How well do first-principles methods describe rhabdophane-type CePO4?

Density. Calculations give 4.13 g/cm³ with r2SCAN+rVV10, 4.08 g/cm³ with r2SCAN+U and 4.167 g/cm³ with DFT (PBEsol). Experiment gives 4.19 g/cm³ (hexagonal).

Lattice constant a. Calculations give 7.134 Å with DFT (PBEsol). Measurements give 7.06 Å (hexagonal) and 7.07 Å (hexagonal).

Lattice constant c. Calculations give 6.377 Å with DFT (PBEsol). Measurements give 6.44 Å (hexagonal) and 6.45 Å (hexagonal).